Within MGGAC, O2 Ti3 V1 Zr2 in Imm2, no. 44 (-3.6% [010] uniaxial strain, lateral dimensions fixed) is found to have an electronic density of states near the Fermi level (within about 0.2 eV) of 0.544 states/eV per atom.
Within WC, As2 Ta1 in P4/nmm, no. 129 is found to have an electronic density of states near the Fermi level (within about 0.2 eV) of 0.353 states/eV per atom.
As1 Sc2 Se1 in P63/mmc, no. 194 was studied in AM05, where its electronic density of states near the Fermi level (within about 0.2 eV) equals 0.497 states/eV per atom.
S2 Te2 W1 Zr1 in P3m1, no. 156 was studied in rVV10, where its electronic density of states near the Fermi level (within about 0.2 eV) equals 0.446 states/eV per atom.
Hf3Pt2 in P-3m1 was studied in DFT-LDA, where its electronic density of states near the Fermi level (within about 0.2 eV) equals 0.920 states/eV per atom.
Within HSEsol, Fe2 Ir1 Ru1 Sn4 Sr2 in C222, no. 21 is found to have an electronic density of states near the Fermi level (within about 0.2 eV) of 0.326 states/eV per atom, a spin polarization P close to the Fermi level of 32.81 % and a maximum local spin moment of 3.268 μB.
Within PBEsol+SOC, Ti2AuAgAl2 in P-6m2 is found to have an electronic density of states near the Fermi level (within about 0.2 eV) of 0.920 states/eV per atom.
Within TM, AgCu in P4/nmm is found to have an electronic density of states near the Fermi level (within about 0.2 eV) of 0.283 states/eV per atom and a mean Fermi velocity ⟨v_F⟩ of 10.87 10⁵ m/s.
Within DFT-LDA, C2 N3 Nb2 W3 in P-6m2, no. 187 is found to have an electronic density of states near the Fermi level (within about 0.2 eV) of 0.260 states/eV per atom.
Within DFT (PBEsol), C1 N2 Ti1 W2 in P3m1, no. 156 is found to have an electronic density of states near the Fermi level (within about 0.2 eV) of 0.371 states/eV per atom, a G_H of 229.6 GPa, a Young's modulus E in the Hill approximation of 565.0 GPa, an elastic stiffness constant C11 of 653.0 GPa, an elastic stiffness constant C12 of 221.2 GPa and an elastic stiffness constant C13 of 151.2 GPa.
Within hybrid DFT (HSE06), Ag1 Al2 Mg1 Sr1 in Imm2, no. 44 (in the SrMgInAl2 lattice) is found to have an electronic density of states near the Fermi level (within about 0.2 eV) of 0.425 states/eV per atom.
Within PBEsol+SOC, ScV3Ru4 in P4/mmm is found to have an electronic density of states near the Fermi level (within about 0.2 eV) of 1.139 states/eV per atom.